First-principles data

Crystal & Space group & System & Method & Remark & Result \\
\hline
CaCd₃Se₄ & P4̄3m & - & r2SCAN+rVV10 & - & enthalpy of formation -1.02 eV atom⁻¹ \\
Y₃Au₄Ga₇ & Immm & (123) slab & the study of adsorption in HSE06+D4 (starting from r2SCAN's structures) & - & H* adsorption energy ΔE_ads (hybrid DFT, HSE06+D4) -0.41 eV; ΔE_ads(CO) at the HSE06-D4 level -0.91 eV; difference in adsorption energies (H minus CO) at the HSE06-D4 level 0.50 eV \\
Sr₃(BO₃)₂ & R3̄c & - & an optimally tuned hybrid (PBE-based) & - & tuned fraction of short-range exact exchange 32.9 %; spread of the Wannier function used for tuning 1.08 Å² \\
V7Ge & Im-3m & - & DFT (r2SCAN) & - & weighted surface energy γ̄ (Wulff shape) 2.645 J m⁻²; surface area fraction of the dominant form on the equilibrium crystal shape 52 %; flatness of the crystal's equilibrium form 1; elongation of the equilibrium crystal shape 1; sphericity of the Wulff shape 0.97; formation energy of a 5 nm nanoparticle 0.095 eV atom⁻¹ \\
Mg₂GeSiN₄ & Pmn2₁ & - & G0W0 from r2SCAN (with r2SCAN's spin-orbit coupling added) & - & theoretical minimum direct band gap (G0W0+SOC) 4.56 eV; lowest direct bandgap relative to the fundamental bandgap (one-shot GW with spin-orbit interaction) 0.00 eV \\
NbMn₂Ni₉ & P4/mmm & - & DFT (r2SCAN) & - & B0 197 GPa \\
Co4GaGe3 & R3 & - & DFT (r2SCAN) & - & total magnetic moment per atom 0.38 μB per atom \\
LiGdO2 & Pnma & - & r2SCAN+U ΔSCF, scaled to measurement & - & estimated E_abs (Ce³⁺, lowest 4f→5d) 2.76 eV \\
AgGaTe₂ & I4̄2d & - & r2SCAN+rVV10 & - & vertical energy gap from the conduction band edge to the next band up 1.38 eV; smallest energy separation to the next band among states near the valence band maximum 0.11 eV; smallest principal effective mass of holes 0.26 m_0; largest principal effective mass of holes 0.52 m_0; absolute VBM offset between spin channels 0.00 eV; separation ΔE between the top valence band and the next lower band at the hole band edge 0.18 eV \\
Ag3O4 & P21/c & - & DFT (r2SCAN) & - & elongation of the equilibrium crystal shape 1.25; flatness of the crystal's equilibrium form 1.19; weighted surface energy γ̄ (Wulff shape) 0.817 J m⁻²; formation energy of a 5 nm nanoparticle -0.005 eV atom⁻¹ \\
Ca12Bi8Ge11SiO48 & I-4 & - & r2SCANh & - & theoretical electronic band gap 4.08 eV \\
BiCd₂AlO₆ & R3 & - & DFT (r2SCAN) & - & total magnetic moment per atom 0.00 μB per atom \\
Ca₂ScO₃ & Immm & Cᵢ defect & DFT (r2SCAN) & - & Eb of one added C atom -2.71 eV; effective volume of one added carbon atom 16.5 Å^3; change in the cell's net magnetic moment due to a single carbon interstitial 0.00 Bohr magnetons \\
Ba₂₄Sr₁₁ZnO₃₆ & Pm & (012) slab & DFT (r2SCAN) & - & surface formation energy 0.59 J m⁻² \\
Al₂SiTe & I4̄2d & - & DFT (r2SCAN) & - & r2SCAN electronic dielectric constant 9.69 \\
Cr₂SiO₄ & Fddd & - & hybrid DFT (HSE06) & - & theoretical electronic band gap 3.94 eV \\
ordered Hg₀.₂Cd₀.₈Te & I4̄m2 & - & DD-RSH-CAM with spin-orbit coupling & - & theoretical excess of the smallest direct bandgap over the fundamental bandgap at the DD-RSH-CAM level 0.00 eV \\
MgNi₆Si₄ & P6̄m2 & (101̄1) slab & the study of adsorption in the RPA (on RPBE's orbitals and structures) & - & energy of on-top CO relative to the most favourable alternative site in the random-phase approximation -0.13 eV \\
ScTiSe₄ & P2/m & (001) slab & optB86b-vdW & - & work function φ 6.16 eV \\
Rb₃TcN₃ & P2₁/c & Hᵢ defect & the study of a defect (r2SCAN, against HSE06's band edges) & - & defect formation energy E_f (EF at midgap, most favorable chemical potentials) 1.07 eV; defect formation energy of interstitial hydrogen in the +1 charge state for EF at the top of the valence band -0.05 eV \\
SrZnGe & P63/mmc & (10-12) surface & DFT (r2SCAN) & - & surface formation energy 0.89 J m⁻² \\
Na₂SnTeO₆ & P2₁/c & ion: Cu, by: interstitial, directions: 1 & a search for hops corrected in HSE06 (with a learned potential, which alone relaxed some or all structures) & here with no correction for the supercell's size & HSE06-calculated migration energy Em of Cu_i along the easiest route 0.52 eV \\
Rh₂ZnGa & P4/mmm & - & DFT (r2SCAN) & - & B0 206 GPa \\
Pd5GaAs & P4/mmm & (112) surface & DFT (r2SCAN) & - & work function φ 4.80 eV \\